DFT results

According to DFT (r2SCAN), K2TiO2S in C2/c has an average Bader charge of K of 0.83 e, an average Bader charge of Ti of 2.14 e, an average Bader charge of O of -1.26 e and an average Bader charge of S of -1.28 e.
According to r2SCAN+U, Co1 O6 Pr2 Pt1 in #14 has a C46 of -6.6 GPa.
At the r2SCAN+U level, Al1 Ga1 Ni1 O4 in #74 shows a C11 of 360 GPa, a C12 of 106 GPa, a C13 of 179 GPa, a C22 of 386 GPa, a C23 of 160 GPa and a C33 of 332 GPa.
At the DFT (r2SCAN) level, Cu1 Pd1 S2 in #53 shows a ratio of absorption cross-section to particle volume for a small sphere suspended in water at wavelengths of 400 to 700 nm of 15 μm²/μm³ and a ratio of absorption cross-section to particle volume for a small sphere suspended in water at wavelengths of 700 to 1350 nm of 5.8 μm²/μm³.
According to DFT (r2SCAN), La2 Ni2 Zn1 in #127 has a ratio of absorption cross-section to particle volume for a small sphere suspended in water at wavelengths of 400 to 700 nm of 17 μm²/μm³ and a ratio of absorption cross-section to particle volume for a small sphere suspended in water at wavelengths of 700 to 1350 nm of 4.4 μm²/μm³.
At the DFT (r2SCAN) level, Gd(TeO3)F in P21/m shows a valence band edge splitting ΔEv between spin channels of 0.03 eV and an absolute difference between majority- and minority-spin CBM energies of 0.02 eV.
According to DFT (r2SCAN), F1 O4 Pa2 in #166 has a free-carrier plasma frequency of 1.34 eV, a vF,rms of 1.60 ×10⁵ m/s, a resistivity–mean free path product (ρλ) of 45.5 ×10⁻¹⁶ Ω m², a lowest free-carrier plasma energy of 0.22 eV, a maximum Drude plasma frequency of 1.64 eV and a product of resistivity and electron mean free path along the most favourable axis of 30.7 ×10⁻¹⁶ Ω m².
According to DFT (r2SCAN), Al2 Zn3 in #166 has an average Bader charge of Zn of -0.12 e and an average Bader charge of Al of 0.17 e.
At the DFT (r2SCAN) level, Pd8 Sb2 Zn1 in #12 shows a principal EFG component Vzz at the Zn site of 2.99 ×10²¹ V/m², a Zn quadrupolar asymmetry parameter ηQ of 0.73, an absolute value of the nuclear quadrupole coupling constant of zinc of 8.83 MHz, a maximum zinc nuclear quadrupole resonance (NQR) frequency of 2.44 MHz, a principal EFG component Vzz at the Sb site of 6.60 ×10²¹ V/m² and a Sb quadrupolar asymmetry parameter ηQ of 0.36.
According to DFT (r2SCAN), Cu2 Ga4 Y3 in #12 has an Y 4d projected DOS at the Fermi level (states/eV per Y atom) of 0.71, a Cu 3d projected DOS at the Fermi level (states/eV per Cu atom) of 0.10, a Ga 4s projected DOS at the Fermi level (states/eV per Ga atom) of 0.016 and a Ga 4p projected DOS at the Fermi level (states/eV per Ga atom) of 0.25.
According to r2SCAN+U, NiPO4 in Pna21 has a net magnetization of 0.00 μB/atom.
According to DFT (r2SCAN), Pt2 Sn3 Y3 in #63 has a C44 of 54.8 GPa, a C55 of 53.6 GPa and a C66 of 46.4 GPa.
According to r2SCAN+rVV10, NiIrSb6 in C2/m has an enthalpy of formation of -0.23 eV/atom.
At the DFT (r2SCAN) level, Ba2 In1 Si1 in #38 shows a Si 3p orbital occupancy per atom of 3.7 and an occupied Si 3p band centre relative to EF of -1.47 eV.
At the DFT (r2SCAN) level, Er1 Ge2 Ru2 in #139 shows a C11 of 239 GPa, a C12 of 119 GPa, a C13 of 106 GPa, a C33 of 232 GPa, a C44 of 54.4 GPa and a C66 of 93.2 GPa.
According to r2SCAN+rVV10, Sr2TeCl2 in P-3m1 has a Te 5s orbital occupancy per atom of 1.8, a band center ε_5s − E_VBM of occupied Te states of -9.23 eV, a Te 5p orbital occupancy per atom of 5.4, a band center ε_5p − E_VBM of occupied Te states of -0.71 eV, a Cl 3p orbital occupancy per atom of 5.8 and a band center ε_3p − E_VBM of occupied Cl states of -3.43 eV.
At the r2SCAN+rVV10 level, Fr2AgInCl6 in Fm-3m shows an E(VB) − E(VB−1) of 0.00 eV.
According to r2SCAN+rVV10 shifted to the HSE06 gap, C₁₅H₁₇N₃O₄S in #4 has a zero-frequency electronic refractive index of 1.74, a clamped-ion dielectric permittivity ε(∞) of 3.01, an index of refraction n for 589 nm light of 1.77, an optical anisotropy Δn in the long-wavelength limit of 0.241, a birefringence at 589 nm of 0.271 and a Vd of 27.
At the DFT (r2SCAN) level, Ag1 Cd2 Cu1 F8 in #2 shows a DOS effective mass md* of the conduction band of 13 m₀, an effective density of states in the conduction band at room temperature of 1.2e+21 cm⁻³, a splitting between the lowest CB and the next like-spin CB of 1.87 eV, a ΔE from CBM to opposite-spin CBM of 1.09 eV, a hole effective mass mp* of 20 m₀ and a density of states effective mass of holes of 11 m₀.
According to DFT (r2SCAN), Ge2 Nb1 Sc2 Ta1 in #115 has a minimum Ta–Ge interatomic distance of 2.77 Å, a minimum Ta–Nb interatomic distance of 2.77 Å and a minimum Sc–Ge interatomic distance of 2.85 Å.
At the hybrid DFT (HSE06) level, As2 Au1 Ge1 in #122 shows a calculated band gap in the presence of spin-orbit coupling of 0.00 eV.
According to r2SCAN+rVV10, O8 P2 W1 in #62 has an average Bader charge of W of 3.20 e, an average Bader charge of P of 3.91 e and an average Bader charge of O of -1.38 e.
According to DFT (r2SCAN), Ba5 Mg2 Sr5 in #12 has a minimum Sr–Mg interatomic distance of 3.62 Å, a minimum Ba–Mg interatomic distance of 3.88 Å, a minimum Ba–Sr interatomic distance of 3.97 Å and a nearest-neighbour spacing d(Sr–Sr) of 4.35 Å.
At the r2SCAN+U shifted to the HSE06 gap level, SrUTaO6 in P-31c shows a direct-transition absorption onset at α = 1 × 10⁴ cm⁻¹ of 5.15 eV, a calculated absorption edge offset above Eg of 1.52 eV, a direct-transition absorption onset at α = 10 × 10⁴ cm⁻¹ of 5.51 eV, a 589 nm absorption coefficient due to k-conserving transitions of 0.00 per μm and a photovoltaic efficiency limit of a 0.5 μm film from direct optical transitions of 0.1 %.